## calcium oxide (100) [Fm-3m]/sodium hydride (100) [Fm-3m] junction, coincidence cell 2
r2SCAN+rVV10 with HSE06 band edges results
VBO (film relative to the substrate): 0.0772 eV
CBO (film relative to the substrate): 0.493 eV

## SRO (010) [Pnma] grown on PrHg (100) [Pm-3m]
r2SCAN+rVV10 results
interfacial work of separation: 5.49 J m⁻²
minimum distance across the interface d_min: 2.28 Å
ΔΦ (film relative to the substrate): 1.56 eV

## film of AlZr on amorphous silica
r2SCAN with HSE06 band edges results
remark: a learned potential made the glass; doubtful
E_F − E_v at the interface: 5.44 eV

## Pm-3m LuMg(100) on P63mc AlN(10-10), fit 2
r2SCAN+rVV10 results
remark: this method failed a lab check: work of separation
interfacial work of separation: 2.52 J m⁻²